First-principles data

According to r2SCAN on r2SCAN+rVV10 geometries, a surface Cu atom (bonded to 9 Cu, and to Cl and Mo of the adsorbate; 0.1 Å above the adsorbate-free surface's top heavy atom; one of 2 alike) beside the adsorbed product of the step MoCl5 → MoCl4* + Cl* on pristine copper (111) substrate (coverage 1.14 per nm²) (remark: the product may have lower forms) has a Bader atomic charge q(Cu) in the electronic ground state of 0.13 e and a Cu Bader charge (core-hole state, incl. hole charge) of 0.64 e.